First-principles data

compound, symmetry, case, method, result
Li5Cu2Al2, "P-3m1, trigonal", spin-orbit: if heavy, "phonons alone in r2SCAN, at 300 K", "phonon-limited resistivity at 300 K in r2SCAN, with any correction for spin-orbit coupling 10.20 μΩ cm; mean free path of electrons at 300 K in r2SCAN, with any correction for spin-orbit coupling 10.1 nm"
Ga4Ge3SiO8N4, "P2, monoclinic", -, DFT-r2SCAN, shear modulus 104 GPa; Young's modulus 268 GPa
Ni4ZnAl2Ge, "I4/mmm, tetragonal", -, DFT-r2SCAN, bulk modulus 177 GPa
LuBO3, "P-62c, hexagonal", -, "PBE0, of the electrons alone, at long wavelengths", birefringence 0.040; refractive index 1.714